Q: What does r2SCAN with HSE06 band edges give for zirconium-site rhodium in t-ZrO2 (growth conditions chosen to minimise the dopant's formation energy, chemical potentials of -0.32 eV (Rh) and -8.6 eV (Zr) referenced to the elements) (remark: not checked against measurements)?
A: The ΔEf(q = +6) with the Fermi energy at the VBM is -5.87 eV, the ΔEf(q = +5) with the Fermi energy at the VBM is -4.70 eV, the ΔEf(q = +4) with the Fermi energy at the VBM is -3.80 eV, the ΔEf(q = +3) with the Fermi energy at the VBM is -2.67 eV, the ΔEf(q = +2) with the Fermi energy at the VBM is -1.28 eV and the ΔEf(q = +1) with the Fermi energy at the VBM is 0.13 eV.

Task: estimate the LAK on r2SCAN geometries result for an O atom (bonded to 4 In; 2.54 Å from the defect) at interstitial H (charge -1; as H on metal; nearest metals In at 2.0 Å, In at 2.0 Å, In at 2.7 Å, In at 3.1 Å and In at 3.2 Å) in amorphous ternary oxide containing indium and zinc in a mole ratio of 5 to 1 (remark: such values missed their lab check; a learned potential made the glass; usually not the lowest form at this charge; includes a lasting rearrangement of the glass; the sign means little, as η is near 1).
Answer: ¹⁷O QCC (C_Q) 2.20 MHz

Q: What does r2SCAN+rVV10 give for Li/Ta co-substituted wurtzite GaN with cation-site fractions of 12.5% Li and 12.5% Ta (zero pressure, one Ga36Li6Ta6N48 SQS, single-domain state) (remark: this method missed its lab check)?
A: The piezoelectric strain constant d31 is -1.4 pm/V and the piezoelectric strain constant d15 is -2.7 pm/V.

Q: What does r2SCAN+rVV10 give for zinc blende GaN with Yb on 25% of the cation sites (stress-free, one quasi-random Ga36Yb12N48 cell) (remark: not checked against measurements)?
A: The a is 4.650 Å.

Task: estimate the r2SCAN+rVV10 result for H2O adsorbed on bare Re(0001) (coverage 0.95 per nm², intact).
Answer: Bader net charge on the adsorbed molecule or its fragments 0.02 e and Φ(with adsorbate) − Φ(without adsorbate) -0.52 eV

Task: estimate the B2GP-PLYP-D3(BJ)//ωB97X-D3(BJ) result for the gas-phase dissociation ZnMe2(NCMe) → ZnMe2 + MeCN (NCMe: acetonitrile) (remark: not checked against measurements).
Answer: bond dissociation energy at 0 K 0.17 eV

Q: What does DD-PBE0 give for a-In-Ga-Zn-O (In:Ga:Zn = 1:1:4) containing an O_i defect (at a site where it rests at charge 0 as a peroxide ion, with O bonded to Zn at 1.94 Å, Zn at 2.02 Å, Zn at 2.26 Å, and O bonded to In at 2.11 Å, In at 2.19 Å, Fermi level at the conduction band minimum, against ½O2) (remark: a learned potential made the glass; not checked against measurements, and a related check on crystals missed; one site in one model)?
A: The defect formation energy, q = 0 is 0.63 eV and the defect formation energy, q = -2 is -1.64 eV.

Q: What does r2SCAN molecular dynamics give for a struck N lattice atom in Si3N4 (β-Si3N4 structure type, one 17.2 eV recoil event along [0.03 -0.27 0.24 1] from a site on a threefold rotation axis with 3-fold silicon coordination, directed 41° away from a bonded neighbour, nitrogen atom 2.7 Å ahead lying 0.9 Å off the initial line of flight, 182-atom supercell at 0 K)?
A: The kinetic energy of the primary knock-on atom at 2.99 fs is 13.95 eV, the kinetic energy of the primary knock-on atom at 3.8 fs is 12.23 eV, the kinetic energy of the primary knock-on atom at 5.6 fs is 9.08 eV, the kinetic energy of the primary knock-on atom at 7.67 fs is 7.63 eV, the kinetic energy of the primary knock-on atom at 12.47 fs is 3.91 eV and the kinetic energy of the primary knock-on atom at 17.65 fs is 2.48 eV.

Task: estimate the vdW-DF2 result for SiMe2(NMe2)2 adsorbed on W(110), with half a layer of O in threefold hollows (2×1) (coverage 0.88 per nm², intact) (remark: not checked against measurements).
Answer: E_ads (negative for stable adsorption) -0.65 eV

Q: What does r2SCAN give for an O atom (bonded to 1 In, 1 Ga and 1 Zn; 2.59 Å from the defect) at an O vacancy holding one H (charge +1; as H on metal; the missing O was bonded to 2 In and 2 Ga; nearest metals Ga at 1.9 Å, In at 2.2 Å, Ga at 2.6 Å, In at 2.8 Å and In at 3.5 Å) in amorphous InGaZnO4 (cooled at 270 K/ps) (remark: such values missed their lab check; a learned potential made the glass)?
A: The ¹⁷O QCC (C_Q) is 5.68 MHz and the ηQ is 0.30.

Task: estimate the rev-vdW-DF2 result for the conversion of adsorbed CH3C and adsorbed oxygen into adsorbed CH2C and adsorbed OH on Rh(211) (remark: this method missed its lab check).
Answer: Ea relative to separately adsorbed reactants 0.82 eV

Q: What does B2GP-PLYP-D3(BJ)//ωB97X-D3(BJ) give for the gas-phase dissociative ionization e⁻ + SiMe3(Me-amd) → SiMe2(Me-amd) + CH3⁺ + 2 e⁻ (Me-amd: N,N'-dimethylacetamidinato) (remark: not checked against measurements)?
A: The thermodynamic threshold (T = 0 K) is 13.28 eV.

Task: estimate the DD-RSH-CAM result for barium-site indium in tetragonal BaTiO3 in P4mm, No. 99 (remark: the perfect host is probably unstable at 0 K; this method missed its lab check).
Answer: highest stable defect charge state 1 e and lowest stable charge state q -1 e

Task: estimate the rev-vdW-DF2 on r2SCAN+rVV10 geometries result for the reaction Si-O + HCl → Si-Cl + H-O of one molecule with one Si-O bond in 7 at.% F-doped silica glass (SiOF) modeled as Si36F8O68 (representative scissile bond of 1.62 Å, attacked Si center 4-fold coordinated by O, departing O 2-fold by Si with a bond angle of 142°) (remark: not checked against measurements; the glass is a bond-switching model).
Answer: energy of the molecular precursor state relative to the gas-phase molecule plus the empty glass -0.44 eV

Q: What does ωB97M-V/SMD//B3LYP-D4 give for the third intermediate in the aqueous cleavage of the Si-N bond of Si(OH)3-NHSiH3 (a cluster model of silicon nitride) by water (helped by NH3) (3 further explicit waters, etchant at 1 mol/L, associative path; at this point: adduct)?
A: The Si–N(leaving group) Wiberg bond index is 0.37, the IAO atomic charge at the Si centre is 1.85 e and the net atomic charge of the leaving N from IAO population analysis is -0.93 e.

Task: estimate the optB86b-vdW on r2SCAN geometries result for Li on W's site in WSi2 in I4/mmm (rich limits set by the pure elements or spontaneous vacancies, ignoring other compounds) (remark: not checked against measurements; may not be converged with the cell's size).
Answer: E_sol(Li), W-rich, μ_Li = E_bulk(Li) 1.99 eV and E_sol(Li), Si-rich, μ_Li = E_bulk(Li) 1.07 eV

Task: estimate the ωB97M-V//ωB97X-D3(BJ) result for the exchange reaction Ni(CH2CHCH2)2(g) + AlCl3(g) → Ni(CH2CHCH2)Cl(g) + Al(CH2CHCH2)Cl2(g) (remark: not checked against measurements; a lower saddle may exist).
Answer: 298 K enthalpy of the transition structure for elementary step 1 of 2 on the singlet PES relative to infinitely separated reactants -45.7 kJ mol⁻¹

Task: estimate the r2SCAN ΔSCF on r2SCAN+rVV10 geometries result for a C atom (bonded to O and Mo, and to 3 Mo of the surface) of intact adsorbed Mo(CO)6 on Mo(110) with half a monolayer of O adsorbed at three-fold hollows in a (2×1) pattern (areal coverage of 0.89 per square nanometer) (remark: its lab check passed, but had no case like this; at best metastable, as a reacted form is lower).
Answer: C 1s XPS peak position on a Fermi-referenced binding-energy scale calibrated with one measured line 284.47 eV

Q: What does PBE0-D3(BJ)//ωB97X-D3(BJ) give for the gas-phase dissociative ionization e⁻ + GeCl2(NMe2)2 → GeCl(NMe2)2⁺ + Cl + 2 e⁻ (remark: not checked against measurements)?
A: The thermodynamic threshold (T = 0 K) is 10.46 eV.

Q: What does ωB97M-V/SMD//B3LYP-D4 give for the fifth transition state in the aqueous cleavage of the Si-N bond of Si(NH2)3-N(CH3)SiH3 (a cluster model of SiCN) by water (helped by H3PO4) (3 further explicit waters, etchant at 1 mol/L, associative path; at this point: 2 H transfers)?
A: The Si–N(leaving group) Wiberg bond index is 0.67, the IAO atomic charge at the Si centre is 1.70 e and the net atomic charge of the leaving N from IAO population analysis is -1.01 e.

Q: What does r2SCAN+rVV10//rev-vdW-DF2 give for O2_ads → 2 O_ads on Ru(0001) (C2H5 precoverage = 2.9 nm⁻²) (supercell area of 1.02 nm²) (remark: not checked against measurements; an adsorbed state may be short-lived; it may split as it lands; the search may have missed a lower arrangement of the layer)?
A: The reaction energy with each species adsorbed separately is -4.08 eV.

Q: What does HSE06 give for near-interfacial H_i defect in an a-Al2O3/a-InGaZn4O7 stack (within amorphous InGaZn4O7, 2.2 Å off interface 1, attached to 1 O in charge state q = +1, to 2 Ga in charge state q = -1) (remark: one site in one model)?
A: The total spin magnetization in charge state 0 is 1 μB, the nearest-neighbor distance of the H atom, to Ga, charge state 0 is 1.909 Å, the intrinsic atomic orbital (IAO) partial charge of H in charge state 0 is 0.02 e and the maximum on-site spin moment from Hirshfeld partitioning, on H, charge state 0 is 0.37 μB.

Task: estimate the harmonic transition-state theory on r2SCAN+rVV10//rev-vdW-DF2 result for COH* → OH* + C* on Si-terminated Mo5Si3(110) (remark: the same calculation in rev-vdW-DF2 missed its lab check on barriers).
Answer: log₁₀ of the forward rate constant kf (s⁻¹) at 200 °C -0.2, log₁₀ of the forward rate constant kf (s⁻¹) at 300 °C 2.0, log₁₀ of the forward rate constant kf (s⁻¹) at 400 °C 3.6 and log10(k_rev/s⁻¹) at 300 °C, per site at unit coverages -0.9

Q: What does HISS give for substitutional N at the O site in a-InGaZnO with In:Ga:Zn = 2:1:3 (4-fold O site, pre-defect In–O distances 2.19/2.22/2.23/2.25 Å) (remark: a learned potential made the glass; not checked against measurements, and a related check on crystals missed; a single hole may be bound too weakly; one site in one model; includes a lasting rearrangement of the glass)?
A: The (0/+1) donor level below the conduction band is 1.26 eV, the (-1/0) acceptor level below the conduction band is 1.06 eV, the (0/+1) donor level above the valence band is 2.05 eV and the (-1/0) acceptor level above the valence band is 2.25 eV.

Task: estimate the PBE0-D3(BJ)/SMD//B3LYP-D4 result for H3O⁺-mediated Si–N hydrolysis in the SiN_x cluster model Si(NH2)3-NHSi(OH)3 in aqueous acid (plus 3 explicit H2O, etchant conc. 1 M, proceeding associatively) (remark: this method missed its lab check).
Answer: reactant-complex free energy at 25 °C, referenced to the free reactants -25.2 kJ mol⁻¹, ΔG_TS1 relative to the sum of the isolated reactants (Si–O bond making, T = 25 °C) -5.4 kJ mol⁻¹, G_rel of the 1st intermediate (adduct, T = 25 °C, referenced to separated reactants) -19.3 kJ mol⁻¹, Gibbs free energy change from the separated reactants to the second intermediate, an adduct, at 25 °C -9.3 kJ mol⁻¹, G_rel of the 3rd TS (2 H transfers, T = 25 °C, separated reactants as reference) -9.9 kJ mol⁻¹ and Int3 adduct free energy vs. free reactants (25 °C) -82.6 kJ mol⁻¹

Task: estimate the DD-PBE0 result for N on O's site in amorphous Ga-Zn oxide (Ga:Zn = 1:5) (at an O site originally bonded to Ga at 1.80 Å, Zn at 1.89 Å, Zn at 1.98 Å) (remark: a learned potential made the glass; not checked against measurements, and a related check on crystals missed; a single hole may be bound too weakly; one site in one model).
Answer: effective U parameter (correlation energy) 1.36 eV

Q: What does ωB97M-V//r2SCAN+rVV10 give for the ligand transfer Cl* + HCOOH → HCOO* + HCl, which hands HCOO to a top Hf atom (originally bonded to 4 O and 3 Cl) on chlorinated monoclinic HfO2(-111), with 9.2 Cl per nm² (1.31 nm² cell) (remark: r2SCAN+rVV10 missed its lab check on barriers; a lower path may exist; includes the strain of a crowded layer)?
A: The activation barrier relative to the adsorbed state is 1.39 eV and the relative energy of the transition state, with the separated reactants as zero is 0.89 eV.

Task: estimate the LAK on r2SCAN geometries result for an O atom (bonded to 2 Ga and 1 Zn; 3.29 Å from the defect) at an O vacancy holding one H (charge -1; as H on metal; the missing O was bonded to 1 Ga and 3 Zn; nearest metals Ga at 1.5 Å, Zn at 1.7 Å, Zn at 1.8 Å, Zn at 2.0 Å and Ga at 3.3 Å) in amorphous ternary oxide containing gallium and zinc in a mole ratio of 1 to 1 (remark: such values missed their lab check; a learned potential made the glass; metals trap two of the electrons, and in HSE06 such forms are almost never as stable as charge +1).
Answer: ¹⁷O QCC (C_Q) 5.06 MHz

Q: What does optB88-vdW//rev-vdW-DF2 give for Al(CH3)3 adsorbed on the Cl-precovered Al-terminated θ-CuAl2(001) surface (5.5 Cl atoms/nm²) (supercell area of 1.46 nm²) (remark: the same calculation in rev-vdW-DF2 missed its lab check on clean surfaces; the surface itself rearranges; the layer rearranges into a higher form than its reference, and a lower one may exist; it binds differently on the clean surface)?
A: The change in adsorption energy relative to the clean surface (positive = weaker binding) is 0.07 eV.

Task: estimate the r2SCAN result for a Ga vacancy near the interface of Al2O3 on GaN(0001) (0.8 Å into GaN from interface 1, Ga-polarity (0001) face of GaN touching Al2O3, 3 bonds to N and 1 to O) (remark: one site in one model; includes a wider rearrangement of the stack; not converged with the cell's size; a broken-symmetry spin state; the same calculation in HSE06 missed its lab check).
Answer: defect effective U parameter centered on charge state -1 0.64 eV

Q: What does HSE06 give for an N dangling bond bonded to two Si, close to the interface of Si3N4 on (001) Si (0.6 Å from interface 2 on the amorphous Si3N4 side) (remark: one site in one model; shallow levels aren't counted)?
A: The stable charge state throughout the Si band gap is -1 e.

Task: estimate the TASK on r2SCAN geometries result for bulk InAs (F-43m) in which Al substitutes for 6.25% of the In (N_Al = 1.1×10²¹ cm⁻³) (neutral dopant repeated periodically, cell clamped at the dopant-free r2SCAN+rVV10 lattice, SO coupling ignored) (remark: not checked against measurements).
Answer: CB velocity ratio (doped/undoped, corrected for zone folding, at the EF expected for 1 e⁻ per dopant) 0.98, retained spectral weight (unfolded conduction band, at the level for 1 electron/dopant) 97 %, Al character of the conduction band at the Fermi level corresponding to one electron per dopant 1.4 % and CB weight on replaced host atom (undoped, at EF for n = N_dopant) 3.2 %